crystal & system & method & remark & result \\
\hline
pristine (0001) facet of β-phase Si$_3$N$_4$ & surface Si atom (bonded to 3 N, and to N of the adsorbate; 0.3 Å below the adsorbate-free surface's top heavy atom) beside intact adsorbed aniline, surface coverage 0.67 nm⁻² & PBEsol ΔSCF on r2SCAN+rVV10 geometries & its lab check passed, but had no case like this; the surface is metastable, as it has a lower form & binding energy E$_b$ of the silicon 2p3/2 level with respect to the vacuum level of the surface without adsorbates (calibrated to one measured line) 106.86 eV; ΔBE(Si 2p3/2) vs. the substrate peak 0.13 eV \\
clean NiSi(010) surface (indexed in Pnma with b as the shortest axis) & surface Si atom (bonded to 4 Ni and Si, and to Cl and Hf of the adsorbate; 0.1 Å below the adsorbate-free surface's top heavy atom) beside intact adsorbed HfCl4, surface coverage 0.89 nm⁻² & r2SCAN ΔSCF on r2SCAN+rVV10 geometries & its lab check passed, but had no case like this; the thin slab distorts; the surface is metastable, as it has a lower form & Fermi-referenced Si 2p3/2 XPS binding energy calibrated to a single measured peak 100.23 eV; ΔBE(Si 2p3/2) vs. the substrate peak 0.66 eV; ΔBE_initial(Si 2p3/2) vs. substrate peak 0.60 eV; final-state (screening) contribution to the Si 2p3/2 binding energy shift from the substrate line 0.06 eV \\
clean Si-Co-Si trilayer-terminated CoSi$_2$(111) & surface Si atom (bonded to 2 Co and Si, and to O of the adsorbate; 0.1 Å above the adsorbate-free surface's top heavy atom) beside reacted N2O (split into N2 (on Co) and O (on Si)), surface coverage 0.91 nm⁻² & PBEsol ΔSCF on r2SCAN+rVV10 geometries & its lab check passed, but had no case like this; other products may be lower & Fermi-referenced Si 2p3/2 XPS binding energy calibrated to a single measured peak 99.40 eV; ΔBE(Si 2p3/2) vs. the substrate peak -0.18 eV \\
bare MgO(100) & Si atom (bonded to 3 H and N; one of 2 alike) of intact adsorbed trisilylamine, coverage 0.71 per nm² & r2SCAN ΔSCF on r2SCAN+rVV10 geometries & its lab check passed, but had no case like this; at best metastable, as a reacted form is lower & binding energy E$_b$ of the silicon 2p3/2 level with respect to the vacuum level of the surface without adsorbates (calibrated to one measured line) 105.60 eV \\
Ru(0001) surface with a 1/4 ML p(2×2) oxygen adlayer in hcp hollow sites & Si atom (bonded to 2 H and 2 Cl) of intact adsorbed SiH2Cl2, surface coverage 0.99 nm⁻² & RPBE ΔSCF on r2SCAN+rVV10 geometries & its lab check passed, but had no case like this; at best metastable, as a reacted form is lower & Fermi-referenced Si 2p3/2 XPS binding energy calibrated to a single measured peak 101.88 eV \\
Cl-terminated Si(111) (one Cl per top-layer Si atom) & surface Si atom (bonded to 3 Si, and to C of the adsorbate; 2.0 Å below the adsorbate-free surface's top heavy atom) beside reacted InMe3 (split into C2H6ClIn (with Cl from the slab, with no bond to the surface) and CH3 (on Si)), surface coverage 0.87 nm⁻² & PBEsol ΔSCF on r2SCAN+rVV10 geometries & its lab check passed, but had no case like this; other products may be lower & binding energy E$_b$ of the silicon 2p3/2 level with respect to the vacuum level of the surface without adsorbates (calibrated to one measured line) 105.13 eV; ΔBE(Si 2p3/2) vs. the substrate peak 0.00 eV \\
gaseous (diethylamino)trimethylsilane (SiMe3(NEt2)) & Si atom (bonded to N and 3 C), isolated gas-phase molecule & PBEsol ΔSCF on r2SCAN+rVV10 geometries & - & E$_B$(Si 2p3/2) (E$_{vac}$ = 0, calibrated to one experimental line) 105.76 eV; Si 2p3/2 binding energy shift relative to Si bonded to 4 H in gas-phase SiH$_4$ -1.34 eV \\
a-SiO$_2$ with OH coverage of 4.1 nm⁻² & surface Si atom (bonded to 3 O, and to O of the adsorbate; 1.3 Å below the adsorbate-free surface's top heavy atom) beside reacted butanal (inserted into a surface Si-O bond), surface coverage 0.69 nm⁻² & r2SCAN ΔSCF on r2SCAN+rVV10 geometries & its lab check passed, but had no case like this; one small patch, and a learned potential made the glass; the surface is metastable, as it has a lower form; other products may be lower & binding energy E$_b$ of the silicon 2p3/2 level with respect to the vacuum level of the surface without adsorbates (calibrated to one measured line) 108.96 eV; ΔBE(Si 2p3/2) vs. the substrate peak 0.10 eV; ΔBE_initial(Si 2p3/2) vs. substrate peak -0.06 eV; final-state (screening) contribution to the Si 2p3/2 binding energy shift from the substrate line 0.16 eV \\
Ir(111) with a quarter monolayer of O adsorbed at fcc hollows in a (2×2) pattern & Si atom (in ClSi; bonded to Cl, and to O and 2 Ir of the surface) of reacted SiH3Cl (split into ClSi (on Ir and O), 2 × H (on Ir) and OH (with O from the slab, with no bond to the surface)), surface coverage 0.98 nm⁻² & PBEsol ΔSCF on r2SCAN+rVV10 geometries & its lab check passed, but had no case like this; other products may be lower & Fermi-referenced Si 2p3/2 XPS binding energy calibrated to a single measured peak 100.93 eV \\
a-InGaZnO$_4$ with OH coverage of 6.9 nm⁻² & Si atom (bonded to H and 3 Cl, and to O of the surface) of intact adsorbed SiHCl3, surface coverage 0.86 nm⁻² & PBEsol ΔSCF on r2SCAN+rVV10 geometries & its lab check passed, but had no case like this; one small patch, and a learned potential made the glass; the surface is metastable, as it has a lower form; at best metastable, as a reacted form is lower; a bond of the surface opens & binding energy E$_b$ of the silicon 2p3/2 level with respect to the vacuum level of the surface without adsorbates (calibrated to one measured line) 107.03 eV \\
pristine C54 TiSi$_2$(001) & Si atom (bonded to H, and to 2 Si and 2 Ti of the surface) of intact adsorbed Si2H6, surface coverage 0.64 nm⁻² & PBEsol ΔSCF on r2SCAN+rVV10 geometries & its lab check passed, but had no case like this; the thin slab distorts; the surface is metastable, as it has a lower form; partly dissociated, with a bond stretched by over 18%; at best metastable, as a reacted form is lower & Fermi-referenced Si 2p3/2 XPS binding energy calibrated to a single measured peak 99.90 eV; ΔBE(Si 2p3/2) vs. the substrate peak 0.74 eV \\
(0001)-oriented 4H-SiC with a single OH attached to every outermost silicon atom & surface Si atom (bonded to O and 3 C; 1.6 Å below the surface's top heavy atom; one of 12 alike) & PBEsol ΔSCF on r2SCAN+rVV10 geometries & an idealized termination & E$_B$(Si 2p3/2) (E$_{vac}$ = 0, calibrated to one experimental line) 105.62 eV; ΔBE(Si 2p3/2) vs. the substrate peak 0.32 eV \\
monoclinic HfO$_2$($\bar{1}$11) hydroxylated to 2.3 bridged and 2.3 terminal OH groups/nm² & Si atom (bonded to 3 H and N, and to 2 O of the surface) of intact adsorbed trisilylamine, surface coverage 0.76 nm⁻² & PBEsol ΔSCF on r2SCAN+rVV10 geometries & its lab check passed, but had no case like this & binding energy E$_b$ of the silicon 2p3/2 level with respect to the vacuum level of the surface without adsorbates (calibrated to one measured line) 105.77 eV \\
bare RuAl(110) surface & Si atom (in H4NSi3; bonded to H and N, and to 2 Ru and Al of the surface) of reacted trisilylamine (split into H4NSi3 (on Al and Ru) and 5 × H (on Ru)), surface coverage 1.00 nm⁻² & PBEsol ΔSCF on r2SCAN+rVV10 geometries & its lab check passed, but had no case like this; other products may be lower & Fermi-referenced Si 2p3/2 XPS binding energy calibrated to a single measured peak 99.42 eV \\
bare AlN(10$\bar{1}$0) surface & Si atom (bonded to 2 N and 2 C) of intact adsorbed SiMe2(NMe2)2, surface coverage 1.08 nm⁻² & r2SCAN ΔSCF on r2SCAN+rVV10 geometries & its lab check passed, but had no case like this; at best metastable, as a reacted form is lower & binding energy E$_b$ of the silicon 2p3/2 level with respect to the vacuum level of the surface without adsorbates (calibrated to one measured line) 107.54 eV \\
bare TiN(100) surface & Si atom (bonded to 3 H and Si) of intact adsorbed Si2H6, surface coverage 0.86 nm⁻² & PBEsol ΔSCF on r2SCAN+rVV10 geometries & its lab check passed, but had no case like this & Fermi-referenced Si 2p3/2 XPS binding energy calibrated to a single measured peak 101.03 eV \\